DFT results

With PET-MAD corrected by r2SCAN, by classical dynamics, we obtain for Na₃O₄P in R3c (element: Na, temperature: 600, vacancies: 2) (remark: perhaps an upper limit) a log₁₀ Dtr of Na (or upper bound) at 600 K for a vacancy fraction of 2% on its sublattice (classical MD, DFT-corrected potential) of -6.27 cm²/s.

Calculations on BaNaO₄P in P3m1 with PET-MAD corrected by r2SCAN, by classical dynamics (remark: an upper limit) yield a log₁₀ Dtr of Na (or upper bound) at 600 K for a vacancy fraction of 2% on its sublattice (classical MD, DFT-corrected potential) of -7.79 cm²/s and a logarithm of the sodium ion conductivity (or its upper limit) at 600 K with 2% vacancies on the sodium sublattice of -3.31 log₁₀ of S/cm.

Calculations on Li₂Na₆O₁₈Ti₇ in C222₁ (element: Na, temperature: 600, vacancies: 2) with PET-MAD corrected by r2SCAN, by classical dynamics yield a log₁₀ Dtr of Na (or upper bound) at 600 K for a vacancy fraction of 2% on its sublattice (classical MD, DFT-corrected potential) of -5.77 cm²/s, a logarithm of the sodium ion conductivity (or its upper limit) at 600 K with 2% vacancies on the sodium sublattice of -0.64 log₁₀ of S/cm and an Ea for Na diffusion (2% Na-site vacancies, DFT-corrected MLIP-MD) of 0.30 eV.